Computed values

crystal & symmetry & theory & energy of formation [eV per atom] \\
\hline
RbAlIn2I6 & R3 & HSE06 & -0.86 \\
tetragonal AlNb$_{2}$ & I4/mcm, tetragonal & HSE06 & -0.24 \\
trigonal AlGaTeS & P3m1, trigonal & LDA & -0.56 \\
hexagonal CoRuTa & P6$_{3}$/mmc, hexagonal & r2SCAN & -0.24 \\